Computed values

| Crystal | Case | Functional | Remark | Result |
|---|---|---|---|---|
| gaseous RhF(CO)3 | name: tricarbonylfluororhodium | B2GP-PLYP-D3(BJ)//ωB97X-D3(BJ) | not checked against measurements | IE_v 9.48 eV; adiabatic ionization potential 9.34 eV; EA (vertical) 0.90 eV; electron affinity (adiabatic) 1.45 eV; VDE (anion) 2.16 eV |
| gaseous MoCl3I | name: trichloroiodomolybdenum | r²SCAN-D4//ωB97X-D3(BJ) | not checked against measurements | IE_v 8.30 eV; adiabatic ionization potential 8.31 eV; electron affinity (adiabatic) 2.60 eV |
| gaseous GaH3 | name: gallium trihydride | PBE0-D3(BJ)//ωB97X-D3(BJ) | - | IE_v 11.09 eV |
| gaseous BH2(OH2) | name: aquadihydridoboron | PBE0-D3(BJ)//ωB97X-D3(BJ) | not checked against measurements; the neutral has a lower form | IE_v 6.81 eV; adiabatic ionization potential 5.73 eV; electron affinity (adiabatic, anion in loosely held pieces) 3.30 eV |
| gaseous ReOF | name: fluorooxorhenium | B2GP-PLYP-D3(BJ)//ωB97X-D3(BJ) | not checked against measurements | IE_v 9.31 eV; adiabatic ionization potential 9.21 eV; EA (vertical) 1.95 eV; electron affinity (adiabatic) 2.28 eV; VDE (anion) 2.35 eV |
| gaseous TaH5 | name: tantalum pentahydride | PBE0-D3(BJ)//ωB97X-D3(BJ) | not checked against measurements | IE_v 10.85 eV; IP_ad (cation rearranges during geometry optimization) 8.46 eV; EA (vertical) 1.12 eV; electron affinity (adiabatic) 1.34 eV; VDE (anion) 1.62 eV |
| gaseous ZnEt2(NCMe) | name: (acetonitrile)diethylzinc | PBE0-D3(BJ)//ωB97X-D3(BJ) | not checked against measurements | IE_v 7.58 eV; adiabatic ionization potential 6.82 eV |
| gaseous AlHMe | name: hydrido(methyl)aluminium | r²SCAN-D4//ωB97X-D3(BJ) | not checked against measurements | IE_v 7.53 eV; EA (vertical) 0.45 eV; electron affinity (adiabatic) 0.77 eV; VDE (anion) 1.02 eV |
| gaseous W(PF3) | name: (trifluorophosphine)tungsten | r²SCAN-D4//ωB97X-D3(BJ) | not checked against measurements; includes a large, rough spin-orbit shift; a ground state's spin is unsure | IE_v 7.37 eV; adiabatic ionization potential 6.95 eV |
| gaseous Co(PF3)3 | name: tris(trifluorophosphine)cobalt | ωB97M-V//ωB97X-D3(BJ) | not checked against measurements | IE_v 8.18 eV; adiabatic ionization potential 7.11 eV |
| gaseous TiF2(OH)2 | name: difluorodihydroxotitanium | B2GP-PLYP-D3(BJ)//ωB97X-D3(BJ) | not checked against measurements | IE_v 12.52 eV; adiabatic ionization potential 11.42 eV; EA (vertical) -0.15 eV; electron affinity (adiabatic) 0.89 eV; VDE (anion) 1.78 eV |
| gaseous Sn(OtBu)3 | name: tris(tert-butoxo)tin | ωB97M-V//ωB97X-D3(BJ) | not checked against measurements | IE_v 7.91 eV; adiabatic ionization potential 6.87 eV; EA (vertical) 2.15 eV; electron affinity (adiabatic) 3.01 eV; VDE (anion) 3.49 eV |
| gaseous HfClBr | name: bromochlorohafnium | PBE0-D3(BJ)//ωB97X-D3(BJ) | not checked against measurements | IE_v 8.04 eV; adiabatic ionization potential 7.34 eV; EA (vertical) 1.27 eV; electron affinity (adiabatic) 1.32 eV; VDE (anion) 1.44 eV |
| gaseous CH3CF=CH2 | name: 2-fluoropropene | r²SCAN-D4//ωB97X-D3(BJ) | this method's mean absolute error is over its lab check's limit | IE_v 9.62 eV |
| gaseous Y(MeCp)2 | name: bis(methylcyclopentadienyl)yttrium | PBE0-D3(BJ)//ωB97X-D3(BJ) | not checked against measurements | IE_v 4.62 eV; adiabatic ionization potential 4.58 eV; EA (vertical) 0.27 eV; electron affinity (adiabatic) 0.35 eV; VDE (anion) 0.37 eV |
| gaseous C2Cl4 | name: tetrachloroethylene | CCSD(T)//ωB97X-D3(BJ) | - | IE_v 9.55 eV; adiabatic ionization potential 9.28 eV; electron affinity (adiabatic) 0.56 eV |